DFT results

Crystal, System, Theory, Remark, m_h* (harmonic average over directions) [mₑ]
α-quartz O2Si, +1.2% biaxial strain in the (0001) plane, revPBE, doubtful, 3.438